compound  system  method  remark  standard deviation of the full EPR spectrum due to In, Ga and H hyperfine splittings [mT]  second-moment width √M_2 of the full In, Ga and H ESR hyperfine envelope omitting the nucleus with the largest share of M_2 [mT]  normalized participation ratio of the spin density (~170-atom cell)
amorphous InGaZnO4 of low density (5.24 g/cm³)  O vacancy (charge +1; the missing O was bonded to 2 In, 1 Ga and 1 Zn; nearest metals Ga at 1.8 Å, Zn at 2.3 Å, In at 2.4 Å, In at 3.1 Å and Ga at 3.7 Å)  DFT-r2SCAN  not checked against measurements; a learned potential made the glass; this form is never the stable one in HSE06  84.4  30.1  0.036